DFT results

1. Ge hopping along Si¹⁺-Sn(for Si²⁺)-O at a Si(110)/SiO2 interface, model D (entry 71: Si-Si 2.49 Å, Si-O-Si 163°) at +2.0% strain: PET-MAD (a learned potential) formation energy with respect to the atom in crystalline silicon 2.84 eV, ΔE of the hop -1.25 eV
2. S substituting for Ge in plane 5 (site 8, 1 Ge and 3 Si neighbors) at the a-Ti0.50(Si,Ge)0.50/Si0.5Ge0.5 interface, wide sample 3: r2SCAN (VASP, relaxed) energy change on segregation from the bulk -0.588 eV, electron barrier height shift -0.523 eV, volume expansion caused by the dopant 2.63 Å3
3. O-covered Ti(0001) prepared by dosing 1.5 L of O2 at 350 K: kinetic Monte Carlo on the mean of r2SCAN and BEEF-vdW Θ(O) 0.18 ML
4. the insertion of Al(SiH3) into H3Si-SiH3: CCSD(T) (Psi4, jul-cc-pV(D+d)Z) E(TS) − E(separated reactants) for insertion 62.58 kJ/mol, ΔE_rxn -109.44 kJ/mol, ET − ES of the attacking species 137.40 kJ/mol
5. a Σ3(111) grain boundary in Cu with S in hole 1: PET-MAD (a learned potential) ΔE_seg per defect 0.793 eV, grain boundary formation energy 2.32 J/m², grain boundary expansion 2.63 Å
6. Sb_Si at the a-Ti0.50(Si,Ge)0.50/Si0.5Ge0.5 interface (layer 1, site 5, neighbors: 4 Ti + 2 Si, wide sample 4): HSE06 with spin–orbit coupling energy change on segregation from the bulk -0.751 eV, electron barrier height shift -0.00699 eV
7. (10-13) grain boundary in Ru with a vacancy at the expanded site: r2SCAN (VASP, on a learned potential's structure, coarse mesh) ΔE_seg per defect -0.273 eV, grain boundary formation energy 2.73 J/m²
8. C hopping along Si⁰-Ge(for Si¹⁺)-O at a Si(110)/SiO2 interface, model C (entry 47: Si-Si 2.35 Å, Si-O-Si 141°) at -2.0% strain: PET-MAD (a learned potential) formation energy with respect to the atom in crystalline silicon 1.27 eV, ΔE of the hop 1.96 eV
9. K diffusion via the O–Si⁴⁺–O path around site 22 (∠Si–O–Si = 141° and 128°) in Si(111)/SiO2 interface model A at a strain of -2.4%: PET-MAD (a learned potential) formation energy with respect to the atom in crystalline silicon -7.43 eV, ΔE of the hop 4.36 eV
10. SiH2 + H3C–SiH3 insertion reaction: MP2 (PySCF) E(TS) − E(separated reactants) for insertion 40.72 kJ/mol, ET − ES of the attacking species 69.86 kJ/mol
11. σ-bond insertion of SiCl2 into H3SiH2Si–Cl: MP2 (Psi4) binding energy of the pre-reaction complex 21.13 kJ/mol, E(TS) − E(separated reactants) for insertion 26.80 kJ/mol, ΔE_rxn -167.95 kJ/mol
12. P_Si at the a-Ti0.50Si0.50/Si interface (wide sample 4, layer 1, site 6, nearest neighbors: 4 Ti, 3 Si): r2SCAN (VASP, relaxed) energy change on segregation from the bulk -0.819 eV, electron barrier height shift 0.00846 eV, volume expansion caused by the dopant 0.725 Å3